CuGeO3 (C2/m), sheet, 2 layers
functional: r2SCAN+D3(BJ)
remark: not the ground state
ionization energy: 6.90 eV

Mg2MnI6 (P-31m), 2D sheet, layer count 2
functional: SCAN+rVV10
ionization energy: 6.20 eV

ordered Hg0.4Zn0.6S0.8Se0.2 (010) surface (Cm), 7.9-Å-thick slab
functional: r2SCAN+D4
ionization energy: 6.06 eV

Mo3S5Te, 2D sheet
functional: MS0
remark: doubtful
ionization energy: 5.40 eV

ordered Cd0.8Hg0.2Se (100) surface (I-4m2), 6.5-Å-thick slab
functional: DFT (PBEsol)
ionization energy: 5.51 eV

Pd2GeO6, V_O^{0} defect (next to 3 Pd) in a sheet, 27-atom supercell
functional: DFT-LDA
remark: doubtful
ionization energy: 7.98 eV

Ga5NP3As (R3m), (11-20) surface, 5.6 Å film
functional: r2SCAN+D3(BJ)
ionization energy: 5.41 eV

Cs3H2F (001) surface (Immm), 6.5-Å-thick slab
functional: r2SCAN meta-GGA
ionization energy: 3.05 eV

ordered Pb2CdS1.5Se1.5 (010) surface (C2/m), 18.5-Å-thick slab
functional: DFT (PBEsol)
ionization energy: 4.34 eV

MoSSe (Pmmn), 2D sheet, layer count 2
functional: HSE06+D3
ionization energy: 5.76 eV

BaCuBi (11-20) surface (P-6m2), 6.9-Å-thick slab
functional: r2SCAN+SOC
ionization energy: 3.23 eV

ordered FrBr0.8I0.2 (100) surface (Immm), 7.9-Å-thick slab
functional: HSEsol
ionization energy: 5.76 eV

Sc4GeTe4 (C2/m), (110) surface, 7.6 Å film
functional: DFT (PBEsol)
ionization energy: 4.59 eV

ordered Ga0.2Al0.8N (110) surface (I4/m), 13.7-Å-thick slab
functional: vdW-DF3-opt2
ionization energy: 5.42 eV

MgLa2ZrO6 (010) surface (P2_1/c), 8.6-Å-thick slab
functional: HSE06 hybrid DFT
ionization energy: 6.45 eV

Sr2HfTe4 (010) surface (Pbam), 13.1-Å-thick slab
functional: r2SCAN meta-GGA
ionization energy: 4.67 eV